{"compound": "CoSn2 (cobalt distannide)", "space_group": "I4/mcm", "system": "antimony at the tin position, with 25% antimony", "method": "HSE06", "DOS within ~0.4 eV of E_F [states/eV per atom]": 0.361}
{"compound": "hafnium zirconium nitride (HfZr2N3)", "space_group": "P-6m2", "system": "neutral nitrogen vacancy (site 3 of 3), calculated in a cell of 48 atoms", "method": "r2SCAN+SOC", "DOS within ~0.4 eV of E_F [states/eV per atom]": 0.270}
{"compound": "TaNb5Ir2", "space_group": "P-4m2", "method": "HSE06", "DOS within ~0.4 eV of E_F [states/eV per atom]": 0.479}
{"compound": "PtNiAuGa", "space_group": "P4mm", "method": "r2SCAN", "DOS within ~0.4 eV of E_F [states/eV per atom]": 0.364}
{"compound": "Au6Cu5", "space_group": "Immm", "method": "HSEsol", "DOS within ~0.4 eV of E_F [states/eV per atom]": 0.233}
{"compound": "Sr-Pt-Ga compound SrPtGa6", "space_group": "P4/mmm", "system": "neutral gallium vacancy (9-fold site), calculated in a cell of 32 atoms", "method": "r2SCAN", "DOS within ~0.4 eV of E_F [states/eV per atom]": 0.311}
{"compound": "lanthanum nickel silver phosphide (La2Ni4AgP3)", "space_group": "P-4m2", "system": "neutral lanthanum-on-nickel antisite (site 1 of 3), calculated in a cell of 30 atoms", "method": "r2SCAN", "DOS within ~0.4 eV of E_F [states/eV per atom]": 0.443}
{"compound": "niobium telluride (Nb3Te4)", "space_group": "P6_3/m", "system": "bromine at the tellurium position (6-fold site), 1 out of 16", "method": "AM05", "DOS within ~0.4 eV of E_F [states/eV per atom]": 0.445}
{"compound": "NiAl4", "space_group": "I4/mmm", "system": "neutral Ni-on-Al antisite (13-fold site), 45-atom cell", "method": "r2SCAN+rVV10", "DOS within ~0.4 eV of E_F [states/eV per atom]": 0.373}
{"compound": "MgAu8Ga2", "space_group": "C2/m", "method": "PBEsol", "DOS within ~0.4 eV of E_F [states/eV per atom]": 0.263, "Hill-averaged shear modulus G_H [GPa]": 26.15, "Young's modulus E in the Hill approximation [GPa]": 73.71, "VRH Poisson's ratio": 0.409, "isotropic aggregate V_P [km s⁻¹]": 3.302, "speed of sound (shear waves, polycrystal) [km s⁻¹]": 1.293}
{"compound": "UPTe", "space_group": "I4/mmm", "system": "selenium at the phosphorus position, 1 out of 10", "method": "BEEF-vdW", "DOS within ~0.4 eV of E_F [states/eV per atom]": 1.704, "spin polarization P close to the Fermi level [%]": 76.12, "M_tot per cell [μB]": 18.73, "maximum atom-resolved spin moment [μB]": 1.955}
{"compound": "Ge2Si5C", "space_group": "Amm2", "method": "HSE06", "DOS within ~0.4 eV of E_F [states/eV per atom]": 0.035}
{"compound": "Fe-Pt-Pd compound Fe3PtPd2", "space_group": "Pmmm", "system": "neutral platinum-on-iron antisite (next to 4 Fe and 8 Pd), calculated in a cell of 36 atoms", "method": "SOGGA", "DOS within ~0.4 eV of E_F [states/eV per atom]": 0.807, "spin polarization P close to the Fermi level [%]": -54.54, "M_tot per cell [μB]": 57.88, "maximum atom-resolved spin moment [μB]": 3.074}
{"compound": "platinum boride (Pt2B)", "space_group": "P6_3/mmc", "system": "tellurium at the boron position, 1 out of 8", "method": "PBEsol", "DOS within ~0.4 eV of E_F [states/eV per atom]": 0.466}
{"compound": "Ti-In compound Ti2In5", "space_group": "P4/mbm", "method": "LDA", "DOS within ~0.4 eV of E_F [states/eV per atom]": 0.691}
{"compound": "tantalum niobium carbide (TaNbC2)", "space_group": "P4/mmm", "method": "rev-vdW-DF2", "DOS within ~0.4 eV of E_F [states/eV per atom]": 0.334}
{"compound": "Sr-Y-Ir compound SrYIr4", "space_group": "F-43m", "system": "zirconium at the yttrium position, 1 out of 4", "method": "PBEsol", "DOS within ~0.4 eV of E_F [states/eV per atom]": 0.764}
{"compound": "Hf3SnSe6Te2", "system": "bromine at the tellurium position (next to 3 Hf) in a sheet, 1 out of 6", "method": "PBEsol", "DOS within ~0.4 eV of E_F [states/eV per atom]": 0.184}
{"compound": "calcium copper oxide (CaCu2O3)", "space_group": "Pmmn", "system": "silver at the copper position, 1 out of 16", "method": "HSE06", "remark": "doubtful: the cells may differ in a second way, such as a distortion that only some of them made, so their differences needn't come from the stated change", "DOS within ~0.4 eV of E_F [states/eV per atom]": 0.100}
{"compound": "Ir-Co-Ni-Al compound IrCoNi2Al4", "space_group": "I4mm", "system": "neutral nickel vacancy (14-fold site), calculated in a cell of 32 atoms", "method": "PBEsol", "DOS within ~0.4 eV of E_F [states/eV per atom]": 0.512, "spin polarization P close to the Fermi level [%]": -0.40, "M_tot per cell [μB]": 0.208, "maximum atom-resolved spin moment [μB]": 0.128}
{"compound": "cobalt platinum nickel silicide (CoPt4Ni3Si4)", "space_group": "Pm", "method": "PBEsol", "DOS within ~0.4 eV of E_F [states/eV per atom]": 0.304}
{"compound": "Sn3Ge3Si", "space_group": "Cm", "system": "neutral tin vacancy (site 5 of 6), calculated in a cell of 42 atoms", "method": "SCAN", "DOS within ~0.4 eV of E_F [states/eV per atom]": 0.193}
{"compound": "Mg2Rh", "space_group": "I4/mmm", "method": "HSEsol", "DOS within ~0.4 eV of E_F [states/eV per atom]": 0.250}
{"compound": "Ag-Al compound Ag4Al3", "space_group": "I4mm", "system": "nickel at the aluminum position (site 3 of 3), 1 out of 15", "method": "PBEsol", "remark": "doubtful", "DOS within ~0.4 eV of E_F [states/eV per atom]": 0.310}